Calculated properties

InAlN2 in P-6m2 was studied in GW (G₀W₀@PBE), where its calculated band gap equals 1.81 eV. In the lab, Al0.5In0.5N (alloy, wurtzite, P63mc) shows an optical gap of 2.56 eV (film, sputtered on sapphire, degenerate n-type 10^20-10^21 cm-3, Burstein-Moss shifted).